formula  symmetry  functional  energy of formation [eV per atom]
tetragonal Mg5Ti3  I4/mmm  GGA-PBEsol  0.23